{"compound": "Ti3Co2Ga3", "space_group": "P-62m", "system": "(10-10) surface, 22.8 Å film", "method": "LDA", "remark": "doubtful: it includes the strain energy of another functional's geometry", "surface energy [J/m2]": 2.64}
{"compound": "RhAu3Cu4", "space_group": "C2/m", "system": "(100) surface, 4.0 Å film", "method": "PET-MAD-S 1.6 (machine-learned potential)", "surface energy [J/m2]": 1.55}
{"compound": "ordered In0.5Al0.5Sb(010)", "space_group": "Cm", "system": "5.6-Å-thick slab", "method": "MACE-MPA-0 (machine-learned potential)", "surface energy [J/m2]": 0.13}
{"compound": "ZrBi intermetallic", "space_group": "P4/nmm", "system": "(001) surface plane, 18.8-Å-thick slab", "method": "SG4", "surface energy [J/m2]": 0.35}